Calculated properties

When the surface step cyclo[CH(SiH3)CHCHCHCH]* → (Cp)* + SiH3* on the Ru/Si-terminated CsCl-type RuSi(110) surface is calculated with harmonic transition-state theory on optB88-vdW//rev-vdW-DF2 (remark: the same calculation in rev-vdW-DF2 missed its lab check on barriers; it probably has a faster way to split), the log₁₀ of the forward rate constant kf (s⁻¹) at 200 °C is 4.5, the log₁₀ of the forward rate constant kf (s⁻¹) at 300 °C is 6.2, the log₁₀ of the forward rate constant kf (s⁻¹) at 400 °C is 7.4, the lg(k_rev/s⁻¹) at 300 °C, site-normalised, unit coverages is 7.1 and the log10 of the fraction of gas-phase collisions with the surface that lead to reaction at 300 °C is 0.0.
When a Zn atom (bonded to 4 O; 3.54 Å from the defect) at an O vacancy (charge 0; the missing O was bonded to 1 In and 2 Ga; nearest metals Ga at 1.5 Å, In at 1.9 Å, Ga at 2.7 Å, Zn at 3.2 Å and Zn at 3.3 Å) in reduced-density amorphous InGaZnO4 (ρ = 4.75 g cm⁻³) is calculated with HSE06 on r2SCAN geometries (remark: such values missed their lab check; a learned potential made the glass), the ⁶⁷Zn NMR quadrupolar coupling parameter C_Q is 46.6 MHz.